First-principles data

gaseous IrF3(NH2), name: amidotrifluoroiridium
functional: binary-encounter-Bethe (BEB) theory on G0W0 levels//ωB97X-D3(BJ)
remark: not checked against measurements
total electron-impact ionization cross section at 100 eV: 11.6 Å²
total electron-impact ionization cross section at 200 eV: 10.2 Å²
total electron-impact ionization cross section at 500 eV: 6.55 Å²
total electron-impact ionization cross section at 1000 eV: 4.12 Å²

gaseous ScFCl2, name: dichlorofluoroscandium
functional: binary-encounter-Bethe (BEB) theory on G0W0 levels//ωB97X-D3(BJ)
remark: not checked against measurements
total electron-impact ionization cross section at 100 eV: 10.9 Å²
total electron-impact ionization cross section at 200 eV: 8.81 Å²
total electron-impact ionization cross section at 500 eV: 5.25 Å²
total electron-impact ionization cross section at 1000 eV: 3.20 Å²